First-principles data

| crystal | symmetry | system | method | remark | result |
|---|---|---|---|---|---|
| MoO2F* dissociation to MoOF* + O* at the (321) surface of molybdenum | - | - | harmonic transition-state theory on r2SCAN+rVV10//rev-vdW-DF2 | the same calculation in rev-vdW-DF2 missed its lab check on barriers | log10 of the forward rate constant in s⁻¹ (200 °C) 6.1; log10 of the forward rate constant in s⁻¹ (300 °C) 7.4; log10 of the forward rate constant in s⁻¹ (400 °C) 8.3; log10 of the backward rate constant in s⁻¹ (300 °C, per site at unit coverages) 3.5 |
| amorphous In-Ga-Zn-O (In:Ga:Zn = 3:1:2) | - | In atom (bonded to 5 O; 3.89 Å from the defect) at an O vacancy (charge 0; the missing O was bonded to 1 In, 2 Ga and 1 Zn; nearest metals In at 1.7 Å, Ga at 2.0 Å, Zn at 2.1 Å, Ga at 2.2 Å and In at 3.7 Å) | DFT-r2SCAN | such values missed their lab check, which had only other elements; a learned potential made the glass; it may ionize in a larger cell | quadrupole coupling C_Q of ¹¹⁵In 93 MHz; field-gradient asymmetry η 0.40 |
| elementary step RhCl(PF3)* + * → RhCl* + PF3* on Rh(211) | - | - | optB88-vdW//rev-vdW-DF2 | this method puts whole depositions too far uphill | reaction energy (each species adsorbed separately) -0.18 eV |
| Ga2O3 with an amorphous structure | - | Ga atom (neighbours O at 1.84, 1.91, 1.97 and 2.01 Å; H at 1.71 Å; nearest metal Ga at 2.85 Å; 1.71 Å from the defect) at an O vacancy holding two H (charge +2; as one H on metal and a hydroxyl; the missing O was bonded to 3 Ga; nearest metals Ga at 1.8 Å, Ga at 1.9 Å, Ga at 2.4 Å, Ga at 3.1 Å and Ga at 3.5 Å) | r2SCAN ΔSCF | not checked against measurements; a learned potential made the glass; without the cell's charged background, about 0.2 eV higher per unit of positive charge | core-level Ga 2p binding-energy shift (relative to its element's mean in the defect-free film) 0.49 eV |
| gaseous Mo(allyl)2 | - | name: bis(allyl)molybdenum | ωB97M-V//ωB97X-D3(BJ) | a ground state's spin is unsure | ground-state spin multiplicity 3 |
| bare Pt(111) | - | reaction Hf(NMe2)4 → C8H23HfN4* + H* (by C-H scission; Hf(NMe2)4 = tetrakis(dimethylamido)hafnium) at a full inhibitor layer of 3-hexyne (bound by hexyne → C6H9* + ½ H2; 3.0 per nm²), less one molecule per cell,, 1.67 nm² cell | r2SCAN+rVV10 | not checked against measurements | transition-state energy (relative to the separated reactants) -0.63 eV; activation barrier (from the adsorbed state) 0.52 eV; shift of the transition-state energy by the inhibitor (inhibited less uninhibited surface, each at its best site) 2.90 eV; reaction energy (from the separated reactants to the adsorbed products) -1.23 eV |
| amorphous SiO2 film surface with an areal OH density of 4.1/nm² | - | reaction MoOF4 → MoOF3* + F* (opening one of the surface's Si-O bonds), slab cell with a surface area of 1.45 nm² | HSE06-D3(BJ)//r2SCAN+rVV10 | not checked against measurements; one patch of a glass that a learned potential made; the slab has a lower form | reaction energy (from the separated reactants to the adsorbed products) -1.36 eV |
| Si3Ge (P-4m2) with Sb on 2.08% of the Si sites (7.5×10²⁰ cm⁻³) | - | ordered alloy, periodic array of neutral dopants, site beside 2 Si and 2 Ge, at the undoped r2SCAN lattice, site symmetry mm2, no spin-orbit coupling | LAK on r2SCAN geometries | not checked against measurements; another form is close in energy, and other methods may prefer it | dopant scattering potential for electrons (rms matrix element times cell volume, between states 0.57 Å⁻¹ apart and 0.21 eV from the band edge) 6 eV Å³ |
| amorphous-phase Si2N2O | - | reaction Si-O + NH3 → Si-NH2 + H-O of one molecule with one Si-O bond, at the product geometry following scission of a representative 1.61 Å bond in a 122° Si–O–Si linkage, attacked Si originally attached to 3 O and 1 N, leaving-group O to 2 Si | r2SCAN+rVV10 | a learned potential made the glass; other bonds change too; the attacked bond doesn't fully break | distance from the attacked Si to the leaving O 1.74 Å; distance from the attacked Si to the molecule's N 2.00 Å; distance from the molecule's N to the transferred H 3.07 Å; distance from the leaving O to the transferred H 0.99 Å |
| monoclinic (P21/c) ZrO2 with Ca on 6.25% of the cation sites and compensating vacancies on 3.12% of the O sites | - | clamped to the polar phase's (111) plane at +2% biaxial strain, in its own lowest orientation, one quasi-random Zr30Ca2O62 cell | r2SCAN+rVV10 | - | density 5.751 g/cm³; effective polar phonon frequency 332 cm-1 |
| the gas-phase dissociative electron attachment e⁻ + Ir(CO)(CNMe) → Ir(CO)⁻ + CNMe | - | CNMe: methyl isocyanide | PBE0-D3(BJ)//ωB97X-D3(BJ) | not checked against measurements; includes a large, rough spin-orbit shift | thermochemical threshold energy at 0 K 1.28 eV |
| H-capped InP(001)-2×2 | - | reaction GaCH3(g) → GaCH3* (adsorption of a growth species), 1 H/dimer, cell area 1.39 nm² | r2SCAN+rVV10 | not checked against measurements | adsorption energy (negative if bound) -0.98 eV |
| a-In-Zn-O (cation ratio In:Zn = 1:1) | - | O atom (bonded to 1 In and 2 Zn; 2.93 Å from the defect) at an O vacancy holding one H (charge -1; as H on metal; the missing O was bonded to 2 In and 1 Zn; nearest metals In at 1.9 Å, Zn at 2.1 Å, In at 2.2 Å, In at 3.2 Å and Zn at 3.6 Å) | LAK on r2SCAN geometries | such values missed their lab check; a learned potential made the glass; the structure isn't a minimum in HSE06; it may ionize in a larger cell; metals trap two of the electrons, and in HSE06 such forms are almost never as stable as charge +1 | quadrupole coupling C_Q of ¹⁷O 3.94 MHz |
| amorphous Si3N4, surface groups: 4.3 NH2/nm² + 4.3 NH/nm² | - | reaction [C5H7O2]* + MoO2Cl2 → Cl* + [C5H7O2]MoO2Cl at a full inhibitor layer of acetylacetone (enol) (bound by Hacac + NH2* → C5H7O2* + NH3; 3.4 per nm²), less one molecule per cell,, 1.16 nm² surface unit cell, gas-phase pressure of 10 Pa | transition-state theory on optB88-vdW//r2SCAN+rVV10 | not checked against measurements; its edge-sharing tetrahedra may be unusually reactive; one patch of a glass that a learned potential made; the slab has a lower form; with estimated vibrations | log10 of the net rate per site in s⁻¹, ignoring competing reactions (250 °C) -16.2; log10 of the net rate per site in s⁻¹, ignoring competing reactions (400 °C) -12.9; log10 of the net rate per site in s⁻¹, ignoring competing reactions (550 °C) -10.8 |
| LaNiSn2 | Cmcm, No. 63 | after r2SCAN structural relaxation, unit cell with a < c < b | r2SCAN + Boltzmann transport with a constant mean free path | this method missed its lab check | ordinary weak-field Hall coefficient at 295 K (negative if electron-like) (field along a) 6.96 ×10⁻¹⁰ m³/C; ordinary weak-field Hall coefficient at 295 K (negative if electron-like) (field along b) 2.60 ×10⁻¹⁰ m³/C; ordinary weak-field Hall coefficient at 295 K (negative if electron-like) (field along c) 0.321 ×10⁻¹⁰ m³/C; ordinary weak-field Hall coefficient at 295 K (negative if electron-like) (averaged over directions) 3.29 ×10⁻¹⁰ m³/C |
| gas-phase dissociative ionization e⁻ + Pt(MeCp)Me → Pt(MeCp)⁺ + CH3 + 2 e⁻ | - | - | B2GP-PLYP-D3(BJ)//ωB97X-D3(BJ) | not checked against measurements; a ground state's spin is unsure | thermochemical threshold energy at 0 K 9.60 eV |
| free-standing (100) film of 6 cation layers cut from body-centred tetragonal (P42/mnm) GaN | - | Miller indices referred to a 5.5 × 5.5 × 3.2 Å cell, 2×1 surface cell, 2 HF adsorbed per 35 Å² cell on each surface | r2SCAN+rVV10 | not checked against measurements | surface stress along the cell's 6.38 Å edge (positive if tensile) 0.15 N/m; surface stress perpendicular to the cell's 6.38 Å edge (positive if tensile) 2.29 N/m; magnitude of the shear surface stress along the cell's 6.38 Å edge 0.00 N/m |
| the gas-phase dissociative ionization e⁻ + NEt → H2CN + CH3⁺ + 2 e⁻ | - | parent molecule: ethylnitrene | r2SCAN-D4//ωB97X-D3(BJ) | not checked against measurements | thermochemical threshold energy at 0 K 11.03 eV |
| wurtzite AlN with Y on 33.3% of the cation sites | - | (0001) film at +1% biaxial strain, one quasi-random Al32Y16N48 cell | DFT-PBEsol | not checked against measurements | lattice constant a 3.384 Å; lattice constant c 5.092 Å |
| Ru | P63/mmc, No. 194 | Ti-C pair (Ti on Ru's site and interstitial C), supercell size: 96 sites | DFT-r2SCAN | not checked against measurements | binding energy (of the most stable configuration found, positive if they attract) 0.497 eV |
| the gas-phase ion-pair formation e⁻ + TiMeF3 → TiF3⁻ + CH3⁺ + e⁻ | - | - | PBE0-D3(BJ)//ωB97X-D3(BJ) | not checked against measurements | thermochemical threshold energy at 0 K 11.51 eV |
| threefold-coordinated N with a dangling bond (bonded to three Ga) near the Al2O3/GaN(0001) interface | - | 1.1 Å into the GaN from interface 2, the N face, (000-1), of GaN against Al2O3, total charge 0, reaction: among the atoms of N• + H2, a step that breaks N-H and forms N-H | r2SCAN+rVV10 | one path at one site in one model; a more direct path may be much lower; not checked against measurements | forward barrier 0.54 eV; reverse barrier 0.54 eV |
| gas-phase reaction WH2Cp2 → WCp2 + H2 | - | - | optB88-vdW//PBE0-D3(BJ) | not checked against measurements | reaction enthalpy at 298 K 182.4 kJ/mol |
| (La, Al) co-substituted perovskite SrTiO3 (1 La on Sr sites and 1 Al on Ti sites per 4 formula units) | - | lowest arrangement found, (111) film at 0% biaxial strain, space group P1, pseudocubic axes a ≤ b ≤ c | DFT-PBEsol | not checked against measurements; for one orientation of the dopants | lattice constant a 3.848 Å; lattice constant b 3.855 Å; lattice constant c 3.878 Å; volume per formula unit 57.53 Å³; mean bond angle at the anions that join octahedra 169.5 degrees; largest deviation of a cell angle from 90° 0.2 degrees |
| zinc-blende Si0.5Ge0.5 | F-43m, No. 216 | interstitial hydrogen atom neighboring an interstitial oxygen atom, ordered phase of the alloy, minimum-energy defect configuration at each q | DD-r2SCAN | not checked against measurements | transition level above valence band (+1/-1) 0.56 eV; pressure coefficient of the transition level's height above the valence band (+1/-1) -16 meV/GPa; pressure coefficient of the transition level's depth below the conduction band (+1/-1) -1 meV/GPa |
| gas-phase dissociative ionization e⁻ + Ta(NtBu)F2 → TaF2⁺ + NtBu + 2 e⁻ | - | - | ωB97M-V//ωB97X-D3(BJ) | not checked against measurements | thermochemical threshold energy at 0 K 13.93 eV |
| a-In-Zn-O (cation ratio In:Zn = 1:2) | - | In atom (neighbours O at 2.10, 2.13, 2.17, 2.17, 2.48 and 2.50 Å; nearest metal Zn at 3.10 Å; 4.75 Å from the defect) at an O vacancy (charge +1; the missing O was bonded to 2 In and 1 Zn; nearest metals Zn at 1.7 Å, In at 2.1 Å, In at 2.1 Å, Zn at 2.9 Å and Zn at 3.2 Å) | LAK on r2SCAN geometries | not checked against measurements; a learned potential made the glass; the isotropic part lacks core polarization; this form is never the stable one in HSE06 | isotropic ¹¹⁵In hyperfine coupling 65.6 MHz; principal ¹¹⁵In hyperfine value (smallest in size) 63.3 MHz; principal ¹¹⁵In hyperfine value (middle in size) 63.8 MHz; principal ¹¹⁵In hyperfine value (largest in size) 69.6 MHz |
| IrH(PF3)4 on Ir(111) | - | - | detailed balance with unit sticking on rev-vdW-DF2 | this method missed its lab check on binding energies; some starts fell apart, so it may be short-lived | log10 of the desorption rate constant in s⁻¹ (200 °C) 11.4; log10 of the desorption rate constant in s⁻¹ (300 °C) 12.5; log10 of the desorption rate constant in s⁻¹ (400 °C) 13.2 |
| baddeleyite (ZrO2) | - | zirconium monovacancy, net magnetization 0 μB (q = -2), 1 μB (q = -3), metastable geometry for q = -3 | HISS | one charge is never the lowest (negative U); a lower electronic state was found; such values missed their lab check | relaxation energy (charge -2, from the geometry of charge -3) 3.96 eV |
| the reaction CH3NH* → CH3N* + H* on Cu(111) | - | - | harmonic transition-state theory on rev-vdW-DF2 | this method missed its lab check on barriers | log10 of the forward rate constant in s⁻¹ (200 °C) 1.5; log10 of the forward rate constant in s⁻¹ (300 °C) 3.6; log10 of the forward rate constant in s⁻¹ (400 °C) 5.1; log10 of the backward rate constant in s⁻¹ (300 °C, per site at unit coverages) 5.3 |
| clean TiN(100) vs. amorphous Si3N4 (4.3 NH2/nm², 4.3 NH/nm²) | - | initial uptake of bis(ethylcyclopentadienyl)ruthenium after the inhibitor 1-hexyne (100 Pa; a layer with a one-molecule gap in each cell wherever it stays), precursor gas at 10 Pa | transition-state theory on rev-vdW-DF2//r2SCAN+rVV10 (no better than guessing on published processes) | this method missed its lab check on sticking probabilities; first steps on ideal surfaces, not a film's selectivity; one patch of a glass that a learned potential made; the limits are for a further step that takes 1 s or no time; the slab has a lower form; this approach missed its lab check on selectivity; uptake on Si3N4 is rough; uptake on TiN(100) may be too low | lower limit of log10 of the uptake rate on TiN(100) over that on Si3N4 (150 °C) 14.8; lower limit of log10 of the uptake rate on TiN(100) over that on Si3N4 (350 °C) 10.2; upper limit of log10 of the uptake rate on TiN(100) over that on Si3N4 (150 °C) 18.7; upper limit of log10 of the uptake rate on TiN(100) over that on Si3N4 (350 °C) 12.9 |
| a-HfO2/a-SiO2 between TiN(001) electrodes with 1.7 extra O atoms per nm² | - | Ti atom (bonded to 6 N at 1.89 to 2.28 Å; bonded to the added N; in the electrode's outer plane against the amorphous HfO2) at N on O's site (2.0 Å into the amorphous HfO2 from the electrode's outer plane) in a stack | LAK ΔSCF on r2SCAN geometries | atoms' shifts narrowly missed their lab check; one small model of the interface | core-level Ti 2p3/2 binding energy (from the Fermi level, calibrated to one measured line) 455.65 eV; core-level Ti 2p binding-energy shift (relative to the mean line inside the electrode without the defect) 0.65 eV |